Calculated properties

bare β-Si3N4(0001), reaction ZrCp(NMe2)3 → Zr(C5H5)(NMe2)2* + NMe2* (dissociative adsorption), simulation box cross-sectional area: 1.50 nm2 by r²SCAN+rVV10 (remark: not checked against measurements) → adsorption energy before reaction (negative if bound) -6.61 eV, reaction energy (from the separated reactants to the product) -5.76 eV
clean Cu(110), band of the symmetric C-H stretch of CH3 bonded to N (2 modes per cell) at the reacting site after the step SiMe3(NMe2) → SiMe3* + NMe2*, computational cell 1.1 nm² in area by rev-vdW-DF2 (remark: not checked against measurements; the product may have lower forms) → infrared intensity (per cell, field normal to the surface) 25 km/mol
Si0.5Ge0.5(100)-(2×1), with one H on each dimer atom, after adsorbing 3.3 HCl per nm², removal of one surface atom as GeH2(g), 1.23 nm² cell by r²SCAN+rVV10 (remark: not checked against measurements; a rebuilt layer, which a real surface needn't reach; an upper bound; one random arrangement of the alloy) → removal energy (at the easiest site found, with any ligands taken from the surface) 3.07 eV
Ge(111) bearing one Cl per top Ge atom, following adsorption of 6.4 Cl per nm², reaction Cl(g) → Cl(surface), periodic surface cell, 1.25 nm² in area by HSE06//r²SCAN+rVV10 (remark: r2SCAN+rVV10 missed its lab check on metals; a rebuilt layer, which a real surface needn't reach) → mean reaction energy (from zero up to this coverage) -2.25 eV
a-InGaZnO (In:Ga:Zn = 3:2:1), O atom (bonded to 3 In; 3.18 Å from the defect) at an O vacancy (charge 0; the missing O was bonded to 2 In, 1 Ga and 1 Zn; nearest metals In at 1.7 Å, Ga at 1.8 Å, Zn at 2.2 Å, In at 2.4 Å and In at 3.4 Å) by LAK on r²SCAN geometries (remark: such values missed their lab check; a learned potential made the glass) → quadrupole coupling C_Q of ¹⁷O 5.45 MHz
gas-phase reaction of ReF6 with (CH3)2NNH2 to form Re(CH3N(CH3)NH)F5 by proton transfer and HF elimination by PW6B95-D3(BJ)//ωB97X-D3(BJ) (remark: the same calculation in ωB97M-V missed its lab check on activation energies; strong spin-orbit coupling is left out) → activation enthalpy at 298 K (from separated reactants, doublet path) -30.9 kJ/mol
rutile (TiO2), gold-for-titanium substitution (Au_Ti), spin-polarized, total moment 1 μB at charge state -2 and 0 μB at charge state -3, not the lowest-energy structure but a metastable one at charge state -2 by HISS (remark: depends on the cell's size; a lower state was found; such values missed their lab check) → vertical emission energy if radiative (electron capture at charge -2) 0.08 eV, vertical photoionization energy (electron release from charge -3) 1.74 eV
free-standing (-111) slab of monoclinic (P21/c) HfO2 with 6 cation layers, with 2 H2O taken up on each face, doped with 1 Al for Hf and 1 interstitial H per 44 Å² cell, dopants in the outermost cation layer by r²SCAN on r²SCAN+rVV10 geometries (remark: not checked against measurements) → solution energy (taking up corundum and H2O and giving off monoclinic HfO2) 0.260 eV per Al
NiAl (space group Pm-3m), randomly placed B atoms on Al sites, 11.8 per 100 lattice sites, or 24% of the Al sites, atoms at rest, averaged over directions by r²SCAN + Kubo-Greenwood on PBEsol geometries (remark: the lattice partly rebuilt itself on relaxing; not fully relaxed) → residual resistivity 79.2 μΩ cm, residual resistivity per defect concentration 6.7 μΩ cm per % of sites
dissociation of adsorbed Si3H8 into SiH3SiHSiH3* and H* on Si-terminated TaSi2(10-12) bearing 7.9 CH3 per nm², slab area 1.53 × 10⁻¹⁴ cm² per cell by optB88-vdW//rev-vdW-DF2 (remark: the same calculation in rev-vdW-DF2 missed its lab check on clean surfaces' barriers; the layer has a lower arrangement that the search missed; the saddle has no imaginary mode on a rigid slab; the surface itself rearranges; counts from the reactant's rearranged layer; the top may be too high, as its layer is in a higher form than the reactant's; the saddle is mainly another motion than the bond's breaking; it binds differently on the clean surface; further bonds break past the saddle) → energy of the transition state less that on the clean surface, both relative to the gas 1.99 eV
amorphous In-Ga-Zn oxide (In:Ga:Zn = 1:3:6), O atom (bonded to 2 In and 2 Zn; 2.88 Å from the defect) at an O vacancy holding two H (charge 0; as two H on metals; the missing O was bonded to 3 In and 1 Zn; nearest metals Zn at 2.3 Å, In at 2.3 Å, In at 2.4 Å, In at 2.5 Å and In at 3.0 Å) by r2SCAN meta-GGA (remark: such values missed their lab check; a learned potential made the glass; the sign means little, as η is near 1) → quadrupole coupling C_Q of ¹⁷O -1.96 MHz, field-gradient asymmetry η 0.90
zinc-blende GaP (space group F-43m), interstitial Ga, net spin 0 μB at charge +3 and 1 μB at charge +2 by DD-r²SCAN → transition level above valence band (+3/+2) 0.27 eV, transition level below conduction band (+3/+2) 2.09 eV
amorphous Ga-Zn-O with Ga:Zn = 1:5, O atom (bonded to 4 Zn at 1.96 to 2.06 Å) (the lower in coupling of 2 such), quenched structure 5, no defects by r²SCAN with semicore states (remark: such values missed their lab check; a learned potential made the glass) → quadrupole coupling C_Q of ¹⁷O 2.14 MHz
Ni3Si (nickel silicide) (space group Pm-3m), diffusion of interstitial cadmium by optB86b-vdW on r²SCAN geometries (remark: not checked against measurements) → migration barrier (in all three dimensions) 1.85 eV, solution energy at the highest saddle (against bulk Cd) 6.66 eV
partially F-exchanged GaN(10-10) (1.0 OH per nm² replaced by F), originally with one OH on each top Ga and one H on each top N, reaction OH(surface) + 1/2 F2(g) → F(surface) + 1/2 O2(g) + 1/2 H2(g), periodic surface cell, 0.99 nm² in area by r²SCAN+rVV10 (remark: not checked against measurements) → mean reaction energy (from zero up to this coverage) -0.59 eV
rock-salt MgO, nickel-for-magnesium substitution (Ni_Mg), net magnetization 0 μB (q = +2), 1 μB (q = +1) by HISS (remark: a lower electronic state was found; such barriers missed their lab check, and real ones can be far lower) → classical capture barrier from the configuration-coordinate curves (hole capture at charge +1) 0.08 eV, Marcus capture barrier (hole capture at charge +1) 0.08 eV
reaction AlH3(N(CH3)3)* → AlH2(N(CH3)3)* + H* on Al/Ir-terminated IrAl(110) precovered with 9.8 F per nm², slab area 1.02 × 10⁻¹⁴ cm² per cell by harmonic transition-state theory on optB88-vdW//rev-vdW-DF2 (remark: the same calculation in rev-vdW-DF2 missed its lab check on clean surfaces' barriers; the surface itself rearranges; a bond is so stretched that an adsorbate may be little more than its pieces; the layer rearranges into a lower form than its reference; it may split as it lands; the layer has a lower arrangement that the search missed; counts from the reactant's rearranged layer; the top may be too high, as its layer is in a higher form than the reactant's; the search may have missed a lower arrangement of the layer; may include a further rebuilding of the surface; may be too fast, as any rise to the separated fragments isn't counted) → log10 of the forward rate constant in s⁻¹ (200 °C) 8.6, log10 of the forward rate constant in s⁻¹ (300 °C) 9.4, log10 of the forward rate constant in s⁻¹ (400 °C) 10.0
perovskite (BaZrO3)_8 containing 2 substitutional Hf at Zr positions, one quasi-random cell, stress-free, space group Cmcm, pseudocubic axes a ≤ b ≤ c, single domain at 0 K and fixed strain by DFT-LDA (remark: the same calculation in r2SCAN+rVV10 missed its lab check; its symmetry isn't settled) → lowest principal static permittivity 42.9, middle principal static permittivity 47.6, highest principal static permittivity 49.4
ZB GaAs, gallium–gallium defect pair (Ga_As–Ga_As), charge -1, spin 1/2, about C1 symmetry, nucleus: Ga with 4 Ga at 2.37 to 2.53 Å, part of the defect, 3.59 Å from the atom with the most spin by HSE06 hybrid DFT (remark: sensitive to the k-mesh; rough, as it's sensitive to the k-mesh; the isotropic part lacks core polarization) → isotropic ⁶⁹Ga hyperfine coupling a 3.05 MHz, axial ⁶⁹Ga hyperfine coupling b (A∥ = a + 2b) 4.60 MHz
alpha-Al2O3(1-102) bearing 8.2 terminal F/nm² and 8.2 bridging F/nm² after fluorination, etch step *AlF + *O + HF(g) + HF(g) → *AlF-F + *O-H + HF(g), where F is shared with Al (HF splitting its H-F bond over AlF and O, with a second HF as the proton's relay), at a site with one Al that starts bonded to O at 1.83, O at 1.85, O at 1.88, O at 1.94, O at 2.00 and F at 1.93 Å, 1.22 nm² cell by rev-vdW-DF2//r²SCAN+rVV10 (remark: not checked against measurements; a barrierless path may exist; a higher saddle may lie on the way; the barrier may be largely the molecule's release from another site; the saddle covers only a later part of the step; the surface is metastable, as it has a lower form) → activation barrier (from the adsorbed state) 2.37 eV, transition-state energy (relative to the separated reactants) 0.37 eV
amorphous SiOₓ with x = 1.5 (modelled as Si44O66), one triplet O2 molecule, at one cell's lowest site, centred 3.03 Å from the nearest atom of the undisturbed glass, closest contact O to O 3.10 Å by rev-vdW-DF2 on r²SCAN+rVV10 geometries (remark: not checked against measurements; the glass is a bond-switching model; the search can miss sites where the gas takes an electron or reacts) → solution energy (from the free gas, negative if bound) -0.24 eV
reaction Al(CH3)3* → Al(CH3)2* + CH3* on Al-terminated RuAl(100) precovered with 2.5 acac per nm², 1.61 nm² cell, acac: acetylacetonate by optB88-vdW//rev-vdW-DF2 (remark: the same calculation in rev-vdW-DF2 missed its lab check on clean surfaces' barriers) → reverse activation barrier from the separately adsorbed products 1.29 eV
amorphous In-Zn-O with In:Zn = 5:1, O atom (bonded to 2 In and 1 Zn; to 3 In without the defect; 1.69 Å from the defect) at interstitial H (charge -1; as a hydroxyl; nearest metals Zn at 2.2 Å, In at 2.3 Å, In at 2.6 Å, In at 2.8 Å and In at 3.4 Å) by r2SCAN meta-GGA (remark: not checked against measurements; a learned potential made the glass; it may ionize in a larger cell; metals trap two of the electrons, and in HSE06 such forms are almost never as stable as charge +1; without the cell's charged background, about 0.2 eV higher per unit of positive charge; with the core hole its sign may differ) → initial-state O 1s binding-energy shift (relative to its element's mean in the defect-free film) -0.36 eV, initial-state O 1s binding-energy shift (relative to the same atom without the defect) -0.59 eV
HfSiO4 (space group I41/amd), La on Hf's site next to P on Si's site, charge -1, spin 1/2, about C1 symmetry, nucleus: O with 1 Si at 1.63 Å and 2 Hf at 2.11 to 2.26 Å, 3.21 Å from the atom with the most spin by HSE06 hybrid DFT (remark: this charge is never the stable one) → net p spin on the atom (in its PAW sphere) 0.008 electrons
amorphous Ga-Zn-O with Ga:Zn = 1:2, O atom (of a hydroxyl; neighbours Zn at 1.91 Å (which has 4 O), Zn at 1.96 Å (4 O); H at 0.984 Å; 0.98 Å from the defect) at interstitial H (charge +1; as a hydroxyl; nearest metals Zn at 2.3 Å, Zn at 2.4 Å, Ga at 2.5 Å, Zn at 2.8 Å and Zn at 3.0 Å) by r2SCAN meta-GGA (remark: not checked against measurements; a learned potential made the glass; without the cell's charged background, about 0.2 eV higher per unit of positive charge; with the core hole its sign may differ) → initial-state O 1s binding-energy shift (relative to its element's mean in the defect-free film) -0.12 eV, initial-state O 1s binding-energy shift (relative to the same atom without the defect) 0.38 eV
A-type La2O3, germanium-for-lanthanum substitution (Ge_La), net magnetization 0 μB (q = -1), 1 μB (q = -2) by DD-r²SCAN (remark: one charge is never the lowest (negative U); such values missed their lab check) → vertical photoionization energy (electron release from charge -2) 2.83 eV
amorphous CaMgSi2O6, reaction Mg-O + NH3 → Mg-NH2 + H-O of one molecule with one Mg-O bond, at one 1.97 Å bond picked for a low product, with the attacked Mg bonded to 4 O, and the leaving O to 1 Si and 2 Mg at angles of 112° and 125° to the bond by r²SCAN+rVV10 (remark: not checked against measurements; a learned potential made the glass; other bonds change too; the search is unsure in glasses with a metal) → energy of the molecule beside the bond before it reacts (relative to the free gas and the empty glass) -0.49 eV
wurtzite AlN (space group P6_3mc), scandium–lithium defect pair (Sc_Al–Li_Al), charge 0, spin 1, about Cs symmetry, nucleus: Sc with 5 N at 2.02 to 2.88 Å, part of the defect, 4.42 Å from the atom with the most spin by HSE06 hybrid DFT (remark: not checked against measurements) → quadrupole coupling eQVzz/h of ⁴⁵Sc -16.6 MHz, field-gradient asymmetry η 0.48
amorphous In-Zn-O with In:Zn = 1:3, O atom (bonded to 2 In and 2 Zn; 3.63 Å from the defect) at an O vacancy (charge +2; the missing O was bonded to 3 In and 1 Zn; nearest metals In at 2.0 Å, Zn at 2.3 Å, In at 2.4 Å, In at 2.7 Å and In at 3.5 Å) by r2SCAN meta-GGA (remark: not checked against measurements; a learned potential made the glass; includes a lasting rearrangement of the glass; without the cell's charged background, about 0.2 eV higher per unit of positive charge; with the core hole its sign may differ) → initial-state O 1s binding-energy shift (relative to its element's mean in the defect-free film) -0.14 eV, initial-state O 1s binding-energy shift (relative to the same atom without the defect) 0.01 eV
amorphous Ga2O3, O atom (bonded to 3 Ga; 3.44 Å from the defect) (the higher in shift of 2 such) at an O vacancy (charge +2; the missing O was bonded to 3 Ga; nearest metals Ga at 2.1 Å, Ga at 2.2 Å, Ga at 3.0 Å, Ga at 3.1 Å and Ga at 3.3 Å) by r2SCAN meta-GGA (remark: not checked against measurements; a learned potential made the glass; without the cell's charged background, about 0.2 eV higher per unit of positive charge; with the core hole its sign may differ) → initial-state O 1s binding-energy shift (relative to its element's mean in the defect-free film) 0.84 eV, initial-state O 1s binding-energy shift (relative to the same atom without the defect) 0.18 eV
W (space group Im-3m), Pd on W's site at the ⟨100⟩ edge dislocation, b = ⟨100⟩, line direction ⟨011⟩, slip plane (011), defect spacing of 8.9 Å along the line by DFT (PBEsol) → distance from Pd to its nearest atom (in the bulk) 2.76 Å, Löwdin charge of Pd (in the bulk) 0.34 e
abstraction reaction Ti(CH3)Cl3 + H → Ti(CH2)Cl3 + H2 in the gas phase by PW6B95-D3(BJ)//ωB97X-D3(BJ) (remark: the same calculation in ωB97M-V missed its lab check on activation energies) → activation enthalpy at 298 K (from separated reactants, doublet path) 19.9 kJ/mol